{"compound": "As for Si in plane 4 (site 1, with 4 Si as neighbours) at a contact of amorphous Ti0.50Si0.50 on Si, wide sample 7", "method": "r2SCAN (VASP, relaxed)", "energy of segregation from the bulk [eV]": -0.554, "electron barrier height shift [eV]": -0.379, "volume change on adding the dopant [Å3]": 1.46}
{"compound": "Sb for Si in plane 1 (site 3, with 4 Co and 2 Si as neighbours) at a contact of amorphous Co0.50Si0.50 on Si, sample 2", "method": "HSE06+SOC", "energy of segregation from the bulk [eV]": -1.04, "electron barrier height shift [eV]": -0.264}